{"compound": "molybdenum disilicide (MoSi₂)", "system": "[33̄1] step on the (110) surface, C11b structure, unreconstructed, one layer high, from the vicinal (5 4 -3) surface with terraces 10.2 Å wide", "method": "LDA on rescaled PBEsol geometries", "remark": "the same calculation in r2SCAN+rVV10 missed its lab check", "formation energy per step-edge period [meV]": 1175, "formation energy per unit length of step edge [meV/Å]": 150.8}
{"compound": "aluminum (Al)", "space_group": "Fm3̄m", "system": "close-packed A-step edge (square microfacet) on the (111) face, unreconstructed, monatomic step, from vicinal (557), terrace width 13.9 Å", "method": "LDA on rescaled PBEsol geometries", "remark": "the same calculation in r2SCAN+rVV10 missed its lab check", "formation energy per step-edge period [meV]": 245, "formation energy per unit length of step edge [meV/Å]": 86.8}
{"compound": "ruthenium aluminide (RuAl)", "space_group": "Pm3̄m", "system": "step (edge ∥ [010]) on the (100) surface (Al termination), unreconstructed, one layer high, from the vicinal (201) surface with terraces 6.0 Å wide, second lowest-energy edge termination in PBEsol at midway chemical potentials, whose least coordinated atom is Al with 8 neighbours, with 0.5 fewer Al atoms per period than the crystal and its terraces would have", "method": "DFT (PBEsol)", "remark": "the same calculation in r2SCAN+rVV10 missed its lab check", "step formation energy per period at chemical potentials midway between the elemental limits [meV]": 1179, "E_step per unit length (μ midway between the pure-element limits) [meV/Å]": 396.1, "formation energy per step period at the chemical potential of elemental ruthenium [meV]": 872, "formation energy per step period at the chemical potential of elemental aluminum [meV]": 1486}
{"compound": "copper (Cu)", "space_group": "Fm3̄m", "system": "[010] step on the (100) surface, unreconstructed, monatomic step, from vicinal (501), terrace width 8.9 Å", "method": "r2SCAN+rVV10 on rescaled PBEsol geometries", "remark": "this method missed its lab check", "formation energy per step-edge period [meV]": 327, "formation energy per unit length of step edge [meV/Å]": 91.7}